{"compound": "monoclinic ZrO2", "space_group": "P21/c", "system": "Nb on Zr's site next to interstitial F, charge +1, spin 1/2, about C1 symmetry, nucleus: Zr with 7 O at 2.05 to 2.28 Å, 3.03 Å from the atom with the most spin", "method": "DD-PBE0 on HSE06 geometries", "remark": "a lower, rearranged state exists; the isotropic part lacks core polarization", "b(⁹¹Zr) (axial hf coupling, A∥ = a + 2b) [MHz]": 0.17}
{"compound": "low-cristobalite SiO2(101) carrying 4.9 single (Q³) SiOH groups per 100 Å²", "system": "reaction O-Mg(C5H5)* + H2O2 → O-Mg(OOH)* + CpH (co-reactant's ligand exchange; following O-H* + MgCp2 → O-Mg(C5H5)* + CpH; the grafted Mg is bonded to one O and one OH of the surface), simulation cell of area 1.63 nm²", "method": "transition-state theory on HSE06-D3(BJ)//r2SCAN+rVV10", "remark": "r2SCAN+rVV10 missed its lab check on barriers; a lower path may exist; the products lie above the transition state", "decadic logarithm of the rate of passage over the barrier (s⁻¹ per empty site) starting from gas at 1 Torr and 300 °C": 4.8, "decadic logarithm of the rate of passage over the barrier (s⁻¹ per empty site) starting from gas at 1 Torr and 400 °C": 4.4, "log10 k for the surface reaction of the adsorbed reactant (k in s⁻¹, 100 °C)": 7.8, "log10 k for the surface reaction of the adsorbed reactant (k in s⁻¹, 200 °C)": 8.8, "log10 k for the surface reaction of the adsorbed reactant (k in s⁻¹, 300 °C)": 9.5, "log10 k for the surface reaction of the adsorbed reactant (k in s⁻¹, 400 °C)": 10.0}
{"compound": "reaction Ir(MeCp)(cod)* → Ir(cyclo[CCH2CH2CHCHCH2CH2CH])(MeCp)* + H* on Ir(211) precovered with 1.1 (MeCp) per nm²", "system": "1.82 nm² cell, cod: 1,5-cyclooctadiene", "method": "harmonic transition-state theory on rev-vdW-DF2", "remark": "this method missed its lab check on clean surfaces' barriers; an adsorbate's ring lies on the surface, and has nearly left its metal; may be too fast, as any rise to the separated fragments isn't counted", "log₁₀ of the forward rate constant k_f (s⁻¹) at 200 °C": 12.4, "log₁₀ of the forward rate constant k_f (s⁻¹) at 300 °C": 12.4, "log₁₀ of the forward rate constant k_f (s⁻¹) at 400 °C": 12.5}
{"compound": "wurtzite GaN", "space_group": "P63mc", "system": "P on N's site next to a vacancy of N, net spin 0 μB at charge +3 and 1 μB at charge +2", "method": "DD-r2SCAN", "remark": "one charge is never the lowest (negative U)", "(3+/2+) level relative to the valence band maximum [eV]": 0.71, "(3+/2+) level's depth below the conduction band minimum [eV]": 2.98}